Computed values

a-InGaZnO4 model prepared by cooling at 270 K/ps, Zn atom (neighbours O at 1.87, 1.90 and 1.93 Å; nearest metal In at 2.99 Å; 1.94 Å from the defect) at an O vacancy (charge +2; the missing O was bonded to 1 In and 3 Zn; nearest metals Zn at 1.9 Å, Zn at 2.1 Å, In at 2.6 Å, Zn at 2.9 Å and Ga at 3.3 Å); HSE06 on r2SCAN geometries (remark: such values missed their lab check; a learned potential made the glass; includes a lasting rearrangement of the glass); zinc-67 quadrupolar coupling C_Q 50.0 MHz; η_Q 0.28
SnO2 (P42/mnm) with Hf on 3.12% of the Sn sites (8.6×10²⁰ cm⁻³), periodic array of neutral dopants, at the undoped r2SCAN lattice, no spin-orbit coupling; DFT-r2SCAN (remark: not checked against measurements); ΔE_V on doping (host-core aligned) 0.000 eV; Bloch character retained by the valence band edge 100 %; atom-projected weight of Hf at the valence band edge E_V 0.0 %; host-core-aligned shift of the conduction band minimum (CBM) with doping 0.117 eV; CBM spectral weight 97 %; Hf share of the CB edge 0.6 %
In-Ga-O in the amorphous phase (In:Ga at. ratio 1:2), Ga atom (bonded to 5 O and 1 H; to 5 O without the defect; 1.76 Å from the defect) at an O vacancy holding one H (charge +1; as H on metal; the missing O was bonded to 2 In and 2 Ga; nearest metals Ga at 1.8 Å, Ga at 2.2 Å, In at 2.3 Å, In at 2.7 Å and Ga at 3.5 Å); LAK on r2SCAN geometries (remark: such values missed their lab check; a learned potential made the glass; includes a lasting rearrangement of the glass; the sign means little, as η is near 1); NQCC C_Q for Ga-71 14.7 MHz
the reaction Ti(cyclo[CCHCHCHCH])Cl3* → TiCl3* + cyclo[CCHCHCHCH]* on N/Ti-terminated TiN(100); harmonic transition-state theory on rev-vdW-DF2 (remark: this method missed its lab check on barriers; close to its periodic image, so may depend on the cell's size); decadic logarithm of the forward rate coefficient in s⁻¹ at 200 °C -8.3; decadic logarithm of the forward rate coefficient in s⁻¹ at 300 °C -4.6; decadic logarithm of the forward rate coefficient in s⁻¹ at 400 °C -2.0; log10 of the reverse rate constant in s⁻¹ at 300 °C, per site at unit coverages 8.5
indium-doped wurtzite Al0.83Sc0.17N (16.7% of cation sites), zero external stress, random alloy modelled by one Al32Sc8In8N48 SQS; r2SCAN+rVV10; average Born dynamical charge of N transverse to the c axis -2.68 e; mean Z*_zz of N (z ∥ c) -2.83 e
ZnO(0001) (wurtzite, hydroxylated, 5.6 bridging OH/nm²), Zr atom (in C6H18N3Zr; bonded to 3 N, and to 2 O of the surface) of the adsorbed product of the step O-H* + Zr(NMe2)4 → O-Zr(NMe2)3* + HNMe2, surface coverage 0.92 nm⁻²; HSE06 ΔSCF on r2SCAN+rVV10 geometries (remark: not checked against measurements; the slab has an unscreened polarization field; the product may have lower forms; less sure for a transition metal in a compound); core-level Zr 3d5/2 binding-energy shift (relative to Zr bonded to 4 N in gaseous Zr(NMe2)4) -1.53 eV
sapphire (Al2O3), substitutional Ga impurity at the Al site, charge +1, spin 1/2, about C1 symmetry, nucleus: Al with 6 O at 1.84 to 1.96 Å, 1.93 Å from the atom with the most spin; r2SCAN on HSE06 geometries (remark: the isotropic part lacks core polarization); ²⁷Al isotropic hyperfine coupling constant -12.4 MHz; axial hyperfine coupling constant b of ²⁷Al with A∥ = a + 2b 0.61 MHz
amorphous HfO2 with 6.7 OH per nm², reaction O-H* + Ru(EtCp)(dmpd) → O-Ru(EtCp)* + Hdmpd (Ru(EtCp)(dmpd) = (2,4-dimethylpentadienyl)(ethylcyclopentadienyl)ruthenium), 1.19 nm² cell; ωB97M-V//r2SCAN+rVV10 (remark: r2SCAN+rVV10 missed its lab check on barriers; one patch of a glass that a learned potential made); activation barrier from the adsorbed state 1.51 eV; ΔE_TS (vs. separated reactants) -0.03 eV
amorphous In-Ga-Zn-O (In:Ga:Zn = 4:1:1), O atom (bonded to 3 In and 1 Zn at 1.96 to 2.22 Å), pristine, quenched model 2; DFT-r2SCAN (remark: such values missed their lab check; a learned potential made the glass); ¹⁷O quadrupolar coupling constant C_Q 1.80 MHz; η_Q 0.62
sinoite (Si2N2O), O antisite on the N site paired with an interstitial H atom, charge +1, spin 1/2, about C1 symmetry, nucleus: N with 3 Si at 1.69 to 1.75 Å, 2.53 Å from the atom with the most spin; DFT-HSE06 (remark: this charge is never the stable one); isotropic hyperfine parameter A_iso of ¹⁴N 7.04 MHz; axial part b of the ¹⁴N hyperfine interaction (A∥ = a_iso + 2b) 1.99 MHz; quadrupolar coupling constant C_Q for nitrogen-14 -2.31 MHz; quadrupolar asymmetry parameter η_Q 0.16; integrated spin magnetization in the atom's Voronoi volume 0.032 electrons; net s-electron spin within the atom's projector augmented-wave sphere 0.003 electrons
one Pd atom on free-standing graphene with a six-atom hole (one ring) whose 6 rim atoms each carry one H, at the transition state for passing through; r2SCAN+rVV10; absolute out-of-plane displacement from the sheet mid-plane 0.00 Å; electrons lost by Pd according to Bader charge analysis 0.07 e; Hirshfeld magnetic moment of Pd 0.00 μB; N↑ − N↓ 0 μB; shortest Pd-H distance 1.93 Å; energy required to deform the sheet 0.26 eV
SiI2OH(a) → SiI2(a) + OH(a) at the Si-terminated MoSi2(112) surface, tetragonal polymorph; RPBE//rev-vdW-DF2 (remark: the saddle is mainly another motion than the bond's breaking); forward activation barrier from the adsorbed reactant 0.21 eV
gas-phase ion-pair formation e⁻ + SiI(OMe)2 → Si(OMe)2⁺ + I⁻ + e⁻; ωB97M-V//ωB97X-D3(BJ) (remark: not checked against measurements); thermodynamic threshold energy at 0 K 6.78 eV
ordered In0.125Al0.875N (#8), substitutional H impurity at the N site, chemically ordered alloy, 4b position with a first shell of 3 Al and 1 In at a mean radius of 1.92 Å; DD-RSH-CAM (remark: a further charge may be stable); maximum stable charge state 2 e; lowest value of q among the stable charge states -1 e
aqueous [B(C2H4NO2)(OH)3]⁻ ion, tetrahedral, singlet, ligand bound by 1 amine N; ligand, in any protonation state: glycinate; ωB97M-V/SMD//B3LYP-D4 with 12 explicit outer waters; total intrinsic atomic orbital (IAO) charge on the outer waters -0.33 e
the gas-phase dissociative ionization e⁻ + CFBr2 → CFBr + Br⁺ + 2 e⁻; CCSD(T)//ωB97X-D3(BJ) (remark: not checked against measurements); thermodynamic threshold energy at 0 K 13.50 eV
alpha-quartz SiO2, substitutional Ga impurity at the Si site paired with a substitutional N impurity at the O site, charge -1, spin 1/2, about C1 symmetry, nucleus: Ga with 3 O at 1.81 Å and 1 N at 1.87 Å, part of the defect, 1.87 Å from the atom with the most spin; DD-PBE0 on HSE06 geometries; e²qQ/h for ⁶⁹Ga -15.0 MHz; integrated spin magnetization in the atom's Voronoi volume 0.002 electrons
a single Rh adatom on Rh(111) under 3% of biaxial tension; r2SCAN+rVV10 (remark: this method missed its lab check on metal adatoms; functionals disagree on its spin; the slab's magnetism may be an artefact); adsorption energy referenced to the isolated gas-phase atom (negative if bound) -4.331 eV
gas-phase reaction ZnCl(O2CH) → ZnHCl + CO2; transition-state theory on ωB97M-V//PBE0-D3(BJ) (remark: not checked against measurements); log10 of the HPL rate constant k∞ in s⁻¹ at 200 °C -3.3; log10 of the HPL rate constant k∞ in s⁻¹ at 300 °C -0.3; log10 of the HPL rate constant k∞ in s⁻¹ at 400 °C 1.8
product complex of the gas-phase reaction Ti(N(CH3)2)4 + cyclo[NHSiH2NHSiH2] → Ti(cyclo[NSiH2NHSiH2])(N(CH3)2)3 + HN(CH3)2, singlet; second reactant: a molecular model of a silazane ring of two Si; surface modeled: silicon nitride; ωB97X-D3(BJ) (remark: a structure keeps a stray imaginary mode); entropy relative to the separated reactants at 298 K and 1 bar -218.0 J/(mol K)
antipolar o-Hf0.5Zr0.5O2 (Pbca) with 6.25% of cation sites occupied by La and 6.25% by Ta, zero external stress, random alloy modelled by one Hf14Zr14La2Ta2O64 SQS; r2SCAN+rVV10; mean atomic charge of La from Bader analysis 2.15 e; mean atomic charge of Hf from Bader analysis 2.73 e; mean atomic charge of Zr from Bader analysis 2.69 e; mean atomic charge of Ta from Bader analysis 3.04 e; mean atomic charge of O from Bader analysis -1.35 e
CCHCHCHC* dissociation into CHCHC* and CHC* on Ru(0001); r2SCAN+rVV10//rev-vdW-DF2 (remark: not checked against measurements); surface reaction energy ΔE, each adsorbate in its own cell 0.53 eV
W (#229), interstitial He atom, lowest-energy site, He coordinated by 4 W, relative to He gas; PBEsol on rescaled r2SCAN geometries (remark: not checked against measurements); heat of solution without zero-point correction 6.15 eV; ZPE-corrected solution energy (ZPE from r2SCAN) 6.24 eV
the reaction NH3* → NH2* + H* on Mo(110) precovered with 2.9 (CH3)3CN per nm², 1.75 nm² cell; optB88-vdW//rev-vdW-DF2 (remark: not checked against measurements); surface reaction energy ΔE, each adsorbate in its own cell -0.99 eV
gas-phase reaction Mo2O4Br4 → 2 MoO2Br2; CCSD(T)//PBE0-D3(BJ) (remark: not checked against measurements); dissociation enthalpy ΔH_diss at 298 K 28.1 kJ mol⁻¹
gaseous ZrF4(NHMe2), name: (dimethylamine)tetrafluorozirconium; B2GP-PLYP-D3(BJ)//ωB97X-D3(BJ) (remark: not checked against measurements; the ion is at best metastable); VDE (anion) 0.90 eV
Cu (Fm-3m), solute Mo on the (111) surface, unreconstructed, with the B step (close-packed, with a triangular microfacet), on the vicinal (332) surface with terraces 11.7 Å wide, one Mo per 7.6 Å of step, with Mo in place of a top-layer Cu atom in the terrace's middle; RPBE on rescaled PBEsol geometries (remark: relaxed with another moment than this method's); atomic magnetic moment of molybdenum 1.7 μB
cluster of 6 tungsten atoms on adsorbate-free CoSi2(111) whose surface is a Si-Co-Si trilayer, lowest-lying isomer found, unreacted with the support; RPBE (remark: the same calculation in r2SCAN+rVV10 missed its lab check; rests on an intact structure that is metastable against reacting with the surface); E_b/n relative to isolated adatoms (positive = attractive) -0.60 eV; detachment energy of one atom to an isolated adatom -0.76 eV; ΔE per atom relative to bulk metal 1.39 eV; energy released per atom on forming the adsorbed cluster from free gas-phase atoms (positive if exothermic) 6.26 eV; splitting energy into 3-atom + 3-atom adsorbed clusters 0.76 eV
TaAs (#109), unsupported 1.21-nm-thick nanosheet with (100) faces, made, 7 monolayers; DFT-r2SCAN (remark: this method missed its lab check on elements' work functions; magnetic here, unlike the bulk, perhaps spuriously); WF 4.77 eV
the gas-phase ion-pair formation e⁻ + HfMe(OMe) → Hf(OMe)⁺ + CH3⁻ + e⁻; ωB97M-V//ωB97X-D3(BJ) (remark: not checked against measurements); thermodynamic threshold energy at 0 K 8.99 eV
amorphous In-Ga-Zn-O (In:Ga:Zn = 1:1:2), In atom (bonded to 5 O at 2.07 to 2.19 Å), pristine, quenched model 3; HSE06 on r2SCAN geometries (remark: such values missed their lab check, which had only other elements; a learned potential made the glass); ¹¹⁵In quadrupolar coupling constant C_Q 282 MHz
cyclo[CCHCHCHCH]* → CHCHCHCCH* on Si-terminated NiSi2(111); harmonic transition-state theory on optB88-vdW//rev-vdW-DF2 (remark: the same calculation in rev-vdW-DF2 missed its lab check on barriers); decadic logarithm of the forward rate coefficient in s⁻¹ at 200 °C -6.1; decadic logarithm of the forward rate coefficient in s⁻¹ at 300 °C -2.7; decadic logarithm of the forward rate coefficient in s⁻¹ at 400 °C -0.3; log10 of the reverse rate constant in s⁻¹ at 300 °C 3.2